DFT results

isolated Ir adatom on graphene
functional: r2SCAN+rVV10
adatom–C bond length (shortest) at the most stable site: 2.06 Å
vertical distance above the outermost atom of the clean surface, at the minimum-energy site: 2.18 Å
Bader charge in the ground-state adsorption site: 0.10 e
absolute value of the Hirshfeld-projected spin moment on the adatom, most stable site: 1.02 Bohr magnetons